Simulation summary

monoclinic ZrO2 (P2_1/c), Sc on the Zr site paired with Cl on the O site, charge -1, spin 1/2, on the O site with 3 Zr at a mean 2.09 Å, about C1 symmetry | PBEsol on HSE06 geometries | net spin on all the Cl atoms: 0.01 electrons | net spin on all the O atoms: 0.30 electrons | net spin on all the Sc atoms: 0.00 electrons | net spin on all the Zr atoms: 0.68 electrons